| Formula | Case | Method | Remark | Barrier to permeation (highest point of the easiest path through the glass, relative to the free gas, median over 5 cells) [eV] | Barrier to diffusion (highest point of the easiest path through the glass, relative to the lowest site, median over 5 cells) [eV] |
|---|---|---|---|---|---|
| SiOₓ (amorphous, x = 1.5, cell formula Si₄₄O₆₆) | one NH3 molecule | rev-vdW-DF2 on r²SCAN+rVV10 geometries | not checked against measurements; the glass is a bond-switching model; for the intact gas, which may also react with the glass; in some cells a lower path may be missing, or the gas only turns or shifts at the saddle, or one of the path's saddles is unconfirmed, so the barrier may be too low | 0.68 | 1.35 |